Computed values

| Formula | System | Method | Remark | Result |
|---|---|---|---|---|
| SiH3(NiPr2)/Pd(111), clean surface | 0.95 intact molecules per nm² | r2SCAN+rVV10 | at best metastable, as a reacted form is lower in r2SCAN+rVV10 | slab deformation energy 0.00 eV; adsorbate preparation energy 0.03 eV; interaction term of the adsorption energy, with adsorbate and surface in their deformed geometries -1.16 eV; E_ads,nl (nonlocal dispersion part of the adsorption energy) -0.66 eV |
| Ta(NMe2)5 adsorbed on Ge(100)-(2×1), with one OH and one H on each dimer, and every OH on the same side of the row | 0.78 intact molecules per nm² | r2SCAN+rVV10 | at best metastable, as a reacted form is lower in r2SCAN+rVV10 | slab deformation energy 0.12 eV; adsorbate preparation energy 0.75 eV; interaction term of the adsorption energy, with adsorbate and surface in their deformed geometries -1.87 eV; E_ads,nl (nonlocal dispersion part of the adsorption energy) -0.83 eV |
| MeOH adsorbed on bare tetragonal SrTiO3(001), TiO2-ended | 0.83 intact molecules per nm² | r2SCAN+rVV10 | the real surface's reconstruction is left out | slab deformation energy 0.12 eV; adsorbate preparation energy 0.02 eV; interaction term of the adsorption energy, with adsorbate and surface in their deformed geometries -1.27 eV; E_ads,nl (nonlocal dispersion part of the adsorption energy) -0.18 eV; zero-point energy change upon adsorption (ΔZPE) 0.07 eV; highest harmonic wavenumber of the adsorbate 3707 cm^-1 |
| CO/GaSb(110) adsorption system with a bare substrate | 0.63 intact molecules per nm² | r2SCAN+rVV10 | - | slab deformation energy 0.06 eV; adsorbate preparation energy 0.00 eV; interaction term of the adsorption energy, with adsorbate and surface in their deformed geometries -0.58 eV; E_ads,nl (nonlocal dispersion part of the adsorption energy) -0.11 eV; zero-point energy change upon adsorption (ΔZPE) 0.05 eV; highest harmonic wavenumber of the adsorbate 2123 cm^-1 |
| WF6 on a suspended single layer of MoSe2 | 0.66 intact molecules per nm² | r2SCAN+rVV10 | - | slab deformation energy 0.00 eV; adsorbate preparation energy 0.00 eV; interaction term of the adsorption energy, with adsorbate and surface in their deformed geometries -0.29 eV; E_ads,nl (nonlocal dispersion part of the adsorption energy) -0.22 eV |
| MoO2Cl2/Ru(10-10), clean surface | 1.09 intact molecules per nm² | r2SCAN+rVV10 | at best metastable, as a reacted form is lower in r2SCAN+rVV10 | slab deformation energy 0.44 eV; adsorbate preparation energy 6.31 eV; interaction term of the adsorption energy, with adsorbate and surface in their deformed geometries -11.71 eV; E_ads,nl (nonlocal dispersion part of the adsorption energy) -0.80 eV; zero-point energy change upon adsorption (ΔZPE) -0.02 eV; highest harmonic wavenumber of the adsorbate 539 cm^-1 |
| CO on GaN(0001) with 75% of the top-layer Ga atoms bonded to H | 0.95 intact molecules per nm² | r2SCAN+rVV10 | the slab has an unscreened polarization field | slab deformation energy 0.12 eV; adsorbate preparation energy 0.00 eV; interaction term of the adsorption energy, with adsorbate and surface in their deformed geometries -0.95 eV; E_ads,nl (nonlocal dispersion part of the adsorption energy) -0.15 eV; zero-point energy change upon adsorption (ΔZPE) 0.05 eV; highest harmonic wavenumber of the adsorbate 2257 cm^-1 |
| acetylacetone (enol) adsorbed on fluorinated bixbyite In2O3(111), with 10.1 F per nm² | 0.56 intact molecules per nm² | r2SCAN+rVV10 | one of several forms of this termination | slab deformation energy 0.66 eV; adsorbate preparation energy 0.14 eV; interaction term of the adsorption energy, with adsorbate and surface in their deformed geometries -2.31 eV; E_ads,nl (nonlocal dispersion part of the adsorption energy) -0.44 eV |
| hexafluorobutadiene adsorbed on Si0.5Ge0.5(100)-(2×1), with one Cl on each dimer atom | 0.82 intact molecules per nm² | r2SCAN+rVV10 | one random arrangement of the alloy | slab deformation energy 0.00 eV; adsorbate preparation energy 0.00 eV; interaction term of the adsorption energy, with adsorbate and surface in their deformed geometries -0.34 eV; E_ads,nl (nonlocal dispersion part of the adsorption energy) -0.24 eV |
| BCl3 on the (0001) face of β-Si3N4 carrying 6.0 Si–H and 6.0 NH per square nanometre | 0.67 intact molecules per nm² | r2SCAN+rVV10 | - | slab deformation energy 0.84 eV; adsorbate preparation energy 1.90 eV; interaction term of the adsorption energy, with adsorbate and surface in their deformed geometries -3.24 eV; E_ads,nl (nonlocal dispersion part of the adsorption energy) -0.34 eV; zero-point energy change upon adsorption (ΔZPE) 0.03 eV; highest harmonic wavenumber of the adsorbate 773 cm^-1 |
| ZrCl4 adsorbed on (2×2)-reconstructed GaAs(100) ending in As-S pairs | 0.78 intact molecules per nm² | r2SCAN+rVV10 | - | slab deformation energy 0.04 eV; adsorbate preparation energy 0.33 eV; interaction term of the adsorption energy, with adsorbate and surface in their deformed geometries -1.29 eV; E_ads,nl (nonlocal dispersion part of the adsorption energy) -0.45 eV; zero-point energy change upon adsorption (ΔZPE) 0.01 eV; highest harmonic wavenumber of the adsorbate 406 cm^-1 |
| aniline adsorbed on α-cristobalite SiO2(101) with 4.9 OCH3 per nm² | 0.61 intact molecules per nm² | r2SCAN+rVV10 | at best metastable, as a reacted form is lower in r2SCAN+rVV10 | slab deformation energy 0.10 eV; adsorbate preparation energy 0.01 eV; interaction term of the adsorption energy, with adsorbate and surface in their deformed geometries -0.75 eV; E_ads,nl (nonlocal dispersion part of the adsorption energy) -0.31 eV |
| Ti(OiPr)4 adsorbed on bare In0.5Ga0.5As(110) | 0.51 intact molecules per nm² | r2SCAN+rVV10 | the alloy is an ordered stand-in | slab deformation energy 0.34 eV; adsorbate preparation energy 0.56 eV; interaction term of the adsorption energy, with adsorbate and surface in their deformed geometries -2.73 eV; E_ads,nl (nonlocal dispersion part of the adsorption energy) -0.83 eV |
| GeCl4 adsorbed at the bare (-111) face of monoclinic ZrO2 | 0.75 intact molecules per nm² | r2SCAN+rVV10 | at best metastable, as a reacted form is lower in r2SCAN+rVV10 | slab deformation energy 1.87 eV; adsorbate preparation energy 2.99 eV; interaction term of the adsorption energy, with adsorbate and surface in their deformed geometries -6.63 eV; E_ads,nl (nonlocal dispersion part of the adsorption energy) -0.55 eV; zero-point energy change upon adsorption (ΔZPE) 0.03 eV; highest harmonic wavenumber of the adsorbate 434 cm^-1 |
| O2 on the fluorinated anatase TiO2(001) surface (terminal F, 4.7 per nm²) | 0.78 intact molecules per nm² | r2SCAN+rVV10 | the real surface's reconstruction is left out | slab deformation energy 0.00 eV; adsorbate preparation energy 0.00 eV; interaction term of the adsorption energy, with adsorbate and surface in their deformed geometries -0.17 eV; E_ads,nl (nonlocal dispersion part of the adsorption energy) -0.10 eV; zero-point energy change upon adsorption (ΔZPE) 0.02 eV; highest harmonic wavenumber of the adsorbate 1619 cm^-1 |
| AlMe2(OiPr) adsorbed on hydroxylated β-Ga2O3(010), with 5.8 terminal OH and 5.8 bridging OH per nm² | 0.73 intact molecules per nm² | r2SCAN+rVV10 | a bond of the surface opens | slab deformation energy 1.97 eV; adsorbate preparation energy 1.38 eV; interaction term of the adsorption energy, with adsorbate and surface in their deformed geometries -5.57 eV; E_ads,nl (nonlocal dispersion part of the adsorption energy) -0.66 eV |